rhombohedral Li₄Pt₃Si (space group R32) by r²SCAN => density ρ 9.39 g cm⁻³, energy relative to the most stable decomposition products -38 meV/atom, cohesive energy E_c 4.25 eV per atom, DOS at E_F 0.28 per eV per atom
monoclinic Cu₃TiO₆ (space group C2/m) by r²SCAN => density ρ 5.47 g cm⁻³, energy relative to the most stable decomposition products 85 meV/atom, cohesive energy E_c 4.72 eV per atom
hexagonal Nb₁₂Al₃C₈ (space group P6₃/mcm) by r²SCAN => density ρ 6.94 g cm⁻³, energy relative to the most stable decomposition products -16 meV/atom, cohesive energy E_c 7.14 eV per atom, DOS at E_F 0.26 per eV per atom
cubic FeRh₇ (space group P4₃32) by r²SCAN => density ρ 11.85 g cm⁻³, energy relative to the most stable decomposition products 23 meV/atom, cohesive energy E_c 5.39 eV per atom, DOS at E_F 1.07 per eV per atom
Ti3GeO8 (space group Cmmm) by r²SCAN => density ρ 4.70 g cm⁻³, energy relative to the most stable decomposition products 32 meV/atom, cohesive energy E_c 6.31 eV per atom
orthorhombic Ba₃Sr₄O₇ (space group Immm) by r²SCAN => density ρ 5.46 g cm⁻³, energy relative to the most stable decomposition products 36 meV/atom, cohesive energy E_c 5.22 eV per atom
rhombohedral Ta₂V₃Ru (space group R-3m) by r2SCAN+rVV10 => density ρ 11.45 g cm⁻³, energy relative to the most stable decomposition products -36 meV/atom, cohesive energy E_c 6.68 eV per atom, DOS at E_F 0.68 per eV per atom
VO2(M1) (space group P21/c) by r2SCAN+U+rVV10 => density ρ 4.68 g cm⁻³, energy relative to the most stable decomposition products 9 meV/atom [lab value: density 4.65 g/cm³ (specific gravity)]
MAX-phase Hf₂GeC by r²SCAN => density ρ 11.59 g cm⁻³, energy relative to the most stable decomposition products 24 meV/atom, cohesive energy E_c 6.94 eV per atom, DOS at E_F 0.35 per eV per atom
tetragonal AgAlSnSe₄ (space group I-4) by r2SCAN+rVV10 => density ρ 5.06 g cm⁻³, energy relative to the most stable decomposition products 14 meV/atom, cohesive energy E_c 3.61 eV per atom
hexagonal Hf₂Al₃C₄ (space group P6₃/mmc) by GGA-PBEsol => density ρ 7.72 g cm⁻³, energy relative to the most stable decomposition products -4 meV/atom, DOS at E_F 0.10 per eV per atom
tetragonal FeAl (space group P4/mmm) by r²SCAN => density ρ 5.44 g cm⁻³, energy relative to the most stable decomposition products 45 meV/atom, cohesive energy E_c 4.33 eV per atom, DOS at E_F 0.50 per eV per atom [lab value: FeAl (Pm-3m): density 5.6 g/cm³]